Simulation summary

When one Ag atom on free-standing pristine graphene, at 4% biaxial tension is calculated with RPBE on r2SCAN+rVV10 geometries (remark: not checked against measurements), the out-of-plane migration barrier through the layer from the landing site is 10.12 eV.
When interstitial H in a stack of monoclinic HfO2(010) between Mo(110) electrodes with 5.6 more O per nm² (7.8 Å from the electrode's outer plane at interface 1, in the monoclinic HfO2, 9.4×10¹³ per cm²) is calculated with r²SCAN (remark: one site in one model; another charge is nearly as low), the charge state adopted at the electrode's Fermi energy is -1 e, the number of electrons transferred from the defect to the electrode (Bader) is -0.36, the Q_Bader(H) is -0.53 e and the nearest-neighbor distance of the H atom, to Hf is 1.97 Å.
When a surface N atom (bonded to H and Si, and to Hf of the adsorbate; donating an H bond to N; level with the adsorbate-free surface's top heavy atom) beside the adsorbed product of the step N-H* + Hf(NMe2)4 → N-Hf(NMe2)3* + HNMe2 on β-Si3N4(10-10) with 4.5 NH2 and 4.5 NH per nm² (coverage 0.76 per nm²) is calculated with r2SCAN on r2SCAN+rVV10 geometries (remark: the product may have lower forms), the Bader effective charge of nitrogen in the ground state is -1.81 e and the Bader atomic charge q(N) in the core-hole final state, hole charge counted is -1.46 e.
We ran r2SCAN+rVV10 on planar-constrained hexagonal h-GaN with 33.3% of the cations replaced by La (clamped to the wurtzite phase's (0001) plane at 0% biaxial strain, one quasi-random Ga32La16N48 cell) (remark: not checked against measurements) and found that its a-axis length is 3.431 Å and its lattice constant c is 6.000 Å.
When the reaction Me-amd* + HI* → HMe-amd* + I* on Cu(111) (HMe-amd: N,N'-dimethylacetamidine, Me-amd: N,N'-dimethylacetamidinate) is calculated with RPBE//rev-vdW-DF2 (remark: not checked against measurements), the reaction energy E_rxn, non-interacting separate adsorbates is -1.69 eV.
We ran r2SCAN+rVV10 on a freestanding (111)-oriented monoclinic HfO2 (P21/c) thin film with a thickness of 5 cation layers (with 1 HCl taken up on each face per 49 Å² cell) (remark: not checked against measurements; sensitive to the arrangement of H; the k-mesh can miss a band edge) and found that its ionization energy averaged over both surfaces is 7.78 eV, its electron affinity E_vac − EC (avg. of both sides) is 3.37 eV and its computed bandgap (counting any surface states) is 4.4 eV.
We ran HSE06 on r2SCAN geometries (VASP) on Bi_Si at the ESF on the (111) plane in Si (Fd-3m, No. 227) (charge 0, with its carrier, as in a heavily doped crystal, relative to its site in the bulk) (remark: not checked against measurements; the cell has little or no gap) and found that its relative energy of the site with local cubic stacking at a distance of 1.2 Å from the middle of the fault is -0.013 eV, its segregation energy in a hexagonally stacked layer 2.0 Å from the fault centre is -0.030 eV and its segregation energy in a hexagonally stacked layer 4.3 Å from the fault centre is -0.036 eV.
We ran ωB97M-V//ωB97X-D3(BJ) on gaseous GaCl(OH)2 (name: chlorodihydroxogallium) and found that its weight of Ga-centered 4s orbitals in the relaxed anion's excess-electron orbital is 36 %, its weight of Ga-centered 4p orbitals in the relaxed anion's excess-electron orbital is 23 %, its weight of O-centered 2p orbitals in the relaxed anion's excess-electron orbital is 16 %, its weight of Cl-centered 3p orbitals in the relaxed anion's excess-electron orbital is 11 %, its proportion of the added electron's orbital lying outside the occupied shells of the free atoms at the optimized anion geometry is 9 % and its rms radius of the anion orbital holding the extra electron after geometry relaxation is 2.0 Å.
When AlMe3 adsorbed on Pt(111), with a quarter layer of O in fcc hollows (2×2) (coverage 0.94 per nm², intact) is calculated with r2SCAN+rVV10 (remark: not checked against measurements; counts from the monomer, though the vapour can be largely dimers; at best metastable, as a reacted form is lower in r2SCAN+rVV10), the adsorption energy (negative if bound) is -0.96 eV.
We ran rev-vdW-DF2//r2SCAN+rVV10 on the etch step *RuO3 + *Cl → RuO3Cl(g) (the Ru is an adatom, and takes Cl from the terrace) on Ru(0001) with 1.0 Cl per nm² on its terrace (1.01 nm² cell) (remark: not checked against measurements; a higher saddle may lie on the way; a lower path may exist; a structure isn't fully relaxed) and found that its activation energy Ea is 1.02 eV.
We ran r2SCAN + Boltzmann transport with a constant mean free path on Ni2Ga (P6_3/mmc, No. 194) (r2SCAN structure) (remark: this method missed its lab check; the lattice has imaginary phonons at 295 K in one or more functionals; a component's sign depends on the scattering that is assumed; the bands' parts of the mean Hall coefficient nearly cancel, so unequal scattering could change even its sign; so anisotropic that a polycrystal's value can lie far from the mean) and found that its 295 K ordinary Hall coeff. (low field, B along a, − for electrons, + for holes) is 0.076 ×10⁻¹⁰ m³/C, its ordinary Hall resistivity per unit field ρH/B at 295 K for weak B along c (negative for electron-like conduction) is 0.851 ×10⁻¹⁰ m³/C and its orientation-averaged normal Hall coefficient at 295 K (low field, negative for n-type conduction) is 0.334 ×10⁻¹⁰ m³/C.
When oxygen vacancy in amorphous In–Ga–Zn–O (In:Ga:Zn = 1:2:1) is calculated with DD-PBE0 (remark: a learned potential made the glass; not checked against measurements), the σEm,LR over samples, from the deepest site, q = +2 is 0.23 eV.
We ran PBE0-D3(BJ)/SMD//B3LYP-D4 on the aqueous cleavage of the Si-N bond of Si(NHSiH3)3-NH2 (a cluster model of silicon nitride) by H3PO4 with H3O⁺ (3 further explicit waters, etchant at 1 mol/L, its parts already together, associative path) (remark: this method missed its lab check; ωB97M-V's Si-N barriers are far below those from measured etch rates) and found that its Gibbs free energy barrier at 25 °C (largest rise from the reactants or any preceding minimum) is 17.6 kJ mol⁻¹ and its log10 of the Eyring rate constant per bond (s⁻¹) at 25 °C and 1 M preassociated etchant is 9.7.
When one He atom in phosphosilicate glass with one P to eight Si (modelled as Si32P4O74) (at one cell's bottleneck, in a ring of 5 Si, 1 P and 6 O atoms, centred 2.12 Å from the nearest atom of the undisturbed glass, closest contact He to O 2.33 Å) is calculated with rev-vdW-DF2 on r2SCAN+rVV10 geometries (remark: not checked against measurements; the glass is a bond-switching model), the percolation barrier for permeation through the glass, measured from the free gas is 0.33 eV and the diffusion energy barrier ΔE_diff (top of the easiest pathway through the glass, with the lowest-energy site as zero) is 0.38 eV.
When a Co interstitial defect (Co_i) in rutile (TiO2) is calculated with DD-RSH-CAM (remark: a lower state may be missing; less sure for a partly filled d or f shell; a charge may not be stable; this method missed its lab check), the (+3/+4) thermodynamic transition level above the valence band edge is 0.08 eV and the (+3/+4) thermodynamic transition level below the conduction band edge is 4.00 eV.
When the surface reaction H2O_ads → OH_ads + H_ads on Mo(110) with 15.2 × 10¹⁴ cm⁻² of preadsorbed O (1.12 nm² cell) is calculated with rev-vdW-DF2 (remark: the barrier may be too high, as the path starts above the reactants' lowest state; the surface itself rearranges; the layer rearranges into a higher form than its reference, and a lower one may exist), the transition-state O–H bond length for the bond being broken is 1.46 Å, the imaginary frequency of the transition state (magnitude, rigid slab) is 1283 cm^-1, the net Bader charge on the adsorbate in the activated complex is -0.38 e and the ZPE correction to Ea,fwd is -0.18 eV.
When the removal of one surface atom as H2O(g) on restructured a-SiO2 terminated by free OH after adsorption of 2.8 HCl molecules per nm² (1.45 nm² cell) is calculated with RPBE//r2SCAN+rVV10 (remark: not checked against measurements; a rebuilt layer, which a real surface needn't reach; an upper bound; one patch of a glass that a learned potential made), the ΔE_removal at the most favorable site found, with any ligands drawn from the surface is 0.32 eV.
When Co on Al's site in ScAl7N8 (Cm) (an ordered alloy, on the 2a site with 4 N neighbours at a mean 1.91 Å) is calculated with DD-RSH-CAM, the shortest Co–N separation, defect charge -1 is 2.03 Å and the magnitude of the Co displacement from its lattice site for defect charge -1 is 0.04 Å.
When gaseous SnHF2⁺ (singlet, cation of: difluorohydridotin) is calculated with ωB97X-D3(BJ), the Hirshfeld charge on Sn is 1.25 e, the Hirshfeld charge on H is 0.10 e and the Hirshfeld charge on each F atom is -0.17 e.
We ran LAK on r2SCAN geometries on an In atom (bonded to 5 O; 3.29 Å from the defect) at an O vacancy (charge +2; the missing O was bonded to 1 In, 1 Ga and 1 Zn; nearest metals In at 2.2 Å, Zn at 2.7 Å, Ga at 2.8 Å, Zn at 3.0 Å and Zn at 3.2 Å) in InGaZnO4 in a low-density amorphous state at 5.24 g/cm³ (remark: such values missed their lab check, which had only other elements; a learned potential made the glass) and found that its ¹¹⁵In quadrupolar coupling constant C_Q is -186 MHz.
We ran r2SCAN ΔSCF on r2SCAN+rVV10 geometries on a C atom (in C8H10O2Ru; bonded to 2 H, C and Ru; one of 2 alike) of reacted tricarbonyl(2,3-dimethylbutadiene)ruthenium (split into C8H10O2Ru (on Al and Ru) and CO (on Ru)) on clean (110) surface of RuAl (coverage 1.00 per nm²) (remark: its lab check passed, but had no case like this; other products may be lower; a charge-transfer final state, so the main line may lie higher) and found that its C 1s core-level binding energy (CLBE, Fermi-level reference, aligned to one measured peak) is 283.34 eV.
When gaseous FeCpCl(CO) (name: carbonylchloro(cyclopentadienyl)iron) is calculated with ωB97M-V//ωB97X-D3(BJ) (remark: not checked against measurements; a ground state's spin is unsure), the vertical ionization energy is 7.93 eV, the adiabatic ionization potential is 7.60 eV, the vertical electron affinity is 1.32 eV, the adiabatic electron affinity EA_ad is 1.67 eV and the anion VDE is 2.45 eV.
When an isolated pair of neutral Ga and Sr atoms (lowest electronic state found, relative to the separate atoms) is calculated with scalar-relativistic MP2 (remark: not checked against measurements), the two-body interaction energy at 0.9 Å separation is 213.6 eV, the two-body interaction energy at 1 Å separation is 138.9 eV, the two-body interaction energy at 1.1 Å separation is 92.70 eV, the two-body interaction energy at 1.2 Å separation is 62.77 eV, the two-body interaction energy at 1.3 Å separation is 43.00 eV and the two-body interaction energy at 1.4 Å separation is 29.85 eV.
We ran HSE on an O vacancy in the near-interface region of amorphous Al2O3 on (001)-oriented bixbyite In2O3 (7.3 Å into the bixbyite In2O3 from interface 1, total charge 0, reaction: the O vacancy + H2 → 2 H on its cations) (remark: one path at one site in one model; an end point may not be fully relaxed; may include a change elsewhere in the stack; not checked against measurements) and found that its reverse activation energy is 1.43 eV.